Simulation summary

At the r2SCAN, of the electrons alone, at long wavelengths level, CsYZnSe$_{3}$ (Cmcm, no. 63) shows a double refraction of 0.305 and an optical index n of 2.243.
According to r2SCAN, of the electrons alone, at long wavelengths, LiGeAsTe3 (P3m1) has a double refraction of 1.837 and an optical index n of 5.350.
According to r2SCAN, of the electrons alone, at long wavelengths, TaOCl3 (Immm) has a double refraction of 0.180 and an optical index n of 1.926.
At the r2SCAN, of the electrons alone level, TlI$_{3}$ (thallium triiodide) (R-3m, no. 166) shows a double refraction of 1.366 and an optical index n of 2.542.
According to r2SCAN, of the electrons alone, at long wavelengths, LiGeBr$_{3}$ (Pnma, no. 62) has a double refraction of 0.062 and an optical index n of 2.102.
At the HSE06, of the electrons alone, at long wavelengths level, K2(ClF4)(HF2) (C2/m) shows a double refraction of 0.145 and an optical index n of 1.421.
At the r2SCAN, of the electrons alone level, ZrO(SO$_{4}$) (zirconyl sulfate) (Cmc2$_{1}$, no. 36) shows a double refraction of 0.096 and an optical index n of 1.681.
At the r2SCAN, of the electrons alone, at long wavelengths level, Bi$_{2}$TeO$_{6}$ (Cmce, no. 64) shows a double refraction of 0.114 and an optical index n of 2.326.
According to r2SCAN, of the electrons alone, at long wavelengths, AcGaO$_{3}$ (R3m, no. 160) has a double refraction of 0.023 and an optical index n of 2.019.
At the r2SCAN, of the electrons alone, at long wavelengths level, Cd2P2Se6 (R-3) shows a double refraction of 0.501 and an optical index n of 2.660.
Experiment gives PbSe (Fm-3m) a refractive index of 4.624 (at 1060 nm). At the r2SCAN, of the electrons alone, at long wavelengths level, rocksalt lead selenide shows a double refraction of 0.000 and an optical index n of 4.193.
At the r2SCAN, of the electrons alone, at long wavelengths level, LiGaCl4 (I-4) shows a double refraction of 0.017 and an optical index n of 1.623.
At the r2SCAN, of the electrons alone, at long wavelengths level, TlNbOI$_{4}$ (C2, no. 5) shows a double refraction of 0.598 and an optical index n of 2.722.
According to r2SCAN, of the electrons alone, at long wavelengths, Na3AsS3 (P213) has a double refraction of 0.000 and an optical index n of 2.061.
According to r2SCAN, of the electrons alone, RbAu$_{3}$Te$_{2}$ (P-3m1, no. 164) has a double refraction of 0.155 and an optical index n of 2.655.
According to PBEsol+U, of the electrons alone, at long wavelengths, LiCu$_{5}$Be(BF$_{4}$)F$_{12}$ (P1, no. 1) has a double refraction of 0.074.
In the lab, Li3PO4 (Pmn21) shows a refractive index of 1.55 (lithiophosphate, at 589 nm, least principal value). According to r2SCAN, of the electrons alone, at long wavelengths, β-lithium phosphate (Pmn2$_{1}$, no. 31) has a double refraction of 0.013 and an optical index n of 1.566.
At the r2SCAN, of the electrons alone, at long wavelengths level, I$_{2}$O$_{5}$ (diiodine pentoxide) (P2$_{1}$/c, no. 14) shows a double refraction of 0.383 and an optical index n of 2.192.
According to r2SCAN, of the electrons alone, at long wavelengths, CsNa$_{2}$PS$_{4}$ (Pmn2$_{1}$, no. 31) has a double refraction of 0.039 and an optical index n of 1.912.
According to r2SCAN, of the electrons alone, at long wavelengths, NaPa$_{3}$O$_{8}$ (Cmmm, no. 65) has a double refraction of 0.119 and an optical index n of 2.270.
According to r2SCAN, of the electrons alone, at long wavelengths, Ag$_{2}$GeS$_{3}$ (Cmc2$_{1}$, no. 36) has a double refraction of 0.148 and an optical index n of 2.689.
According to r2SCAN, of the electrons alone, at long wavelengths, PbICl (lead chloride iodide) (R-3m, no. 166) has a double refraction of 0.223 and an optical index n of 2.226.
According to r2SCAN, of the electrons alone, at long wavelengths, BaS$_{3}$ (barium trisulfide) (P-42$_{1}$m, no. 113) has a double refraction of 0.151 and an optical index n of 2.369.
At the r2SCAN, of the electrons alone, at long wavelengths level, KAgTe (P63/mmc) shows a double refraction of 0.797 and an optical index n of 2.585.